First-principles data

When 2H-WS₂:Se (P63/mmc, 6.25% S-site substitution, [Se] = 2.3×10²¹ cm⁻³) (bulk layered material, ordered neutral dopants, lattice constants fixed at pristine r2SCAN+rVV10 values, SOC neglected) is calculated with LAK on r2SCAN+rVV10 geometries (remark: not checked against measurements), the doped-to-undoped conduction band velocity ratio at the filling level for one electron per dopant, corrected for supercell band folding is 1.04, the spectral weight retained by the unfolded CB at the energy that one electron per dopant would fill it to is 99 %, the Se contribution to the conduction band at the energy reached by filling it with one electron per dopant is 2.7 % and the percentage contribution of the replaced atom to the undoped conduction band, at the level it would fill to if each dopant gave one electron is 2.6 %.